{"formula": "CdPb2Sb2", "sg": "R-3m", "xc": "r2SCAN+rVV10", "magnetic moment [μB per atom]": 0.0}
{"formula": "defect chalcopyrite HgAl2S4", "xc": "r2SCAN", "density [g/cm³]": 4.00, "energy above competing phases [meV/atom]": -32, "cohesive energy [eV/atom]": 3.76, "experiment": "density = 4.11 g/cm³ (tetragonal, chalcopyrite type, X-ray density)"}
{"formula": "Tb2RhAl3", "sg": "R-3m", "case": "(20-25) facet", "xc": "r2SCAN", "work function [eV]": 3.4}
{"formula": "ScPdSn", "sg": "P-62c", "xc": "the Boltzmann equation for a metal (on r2SCAN's electron-phonon coupling, with PBEsol's spin-orbit correction)", "mean free path of electrons at 300 K in r2SCAN, with any correction for spin-orbit coupling [nm]": 3.5, "phonon-limited resistivity at 300 K [μΩ cm]": 124.79, "resistivity at 300 K of a square wire 8 nm wide in r2SCAN, with any correction for spin-orbit coupling [μΩ cm]": 71.0, "Drude lifetime of the electrons at 300 K in r2SCAN, with any correction for spin-orbit coupling [fs]": 11.0, "ratio of the highest to the lowest resistivity by direction in r2SCAN, with any correction for spin-orbit coupling": 4.20, "phonon-limited resistivity at 300 K along the best direction in r2SCAN, with any correction for spin-orbit coupling [μΩ cm]": 61.40}
{"formula": "post-titanite CaGe2O5", "xc": "r2SCANh", "remark": "without LO-TO splitting", "highest zone-center phonon [cm⁻¹]": 811}
{"formula": "In2TeSe", "sg": "R3m", "case": "gap: G0W0, wavelength: 589, thickness: 500", "xc": "r2SCAN with spin-orbit coupling, by independent particles and with the shift to G0W0's gap, where absorption reaches 1 per μm", "photon energy at which absorption reaches 1 per μm with spin-orbit coupling [eV]": 1.04}
{"formula": "Pd4Al3Ge", "sg": "R3", "xc": "r2SCAN, from the Fermi surface", "mean plasma frequency [eV]": 4.55}
{"formula": "Sc4Zr3O12", "sg": "P-1", "xc": "r2SCAN", "formation energy [eV per atom]": -3.8}
{"formula": "K2InSb", "sg": "Cmcm", "xc": "r2SCAN", "density [g/cm³]": 3.60, "energy above competing phases [meV/atom]": 179, "cohesive energy [eV/atom]": 2.01, "states at Fermi level [per eV per atom]": 0.76}
{"formula": "Ca3Cu4Si4", "sg": "Immm", "case": "(121) facet", "xc": "r2SCAN", "work function [eV]": 3.7}
{"formula": "Ag2CuFeO4", "sg": "P2/m", "xc": "r2SCAN+U", "free path beyond which half of the heat is carried at 300 K by the Boltzmann equation in r2SCAN+U [nm]": 51.6, "share of the heat-carrying phonons' scattering that is by four-phonon collisions at 300 K by the Boltzmann equation in r2SCAN+U [%]": 16.8}
{"formula": "Ca3Pt7Si4", "sg": "C2/m", "xc": "r2SCAN, from the optical spectrum", "plasma energy of the free electrons [eV]": 2.95}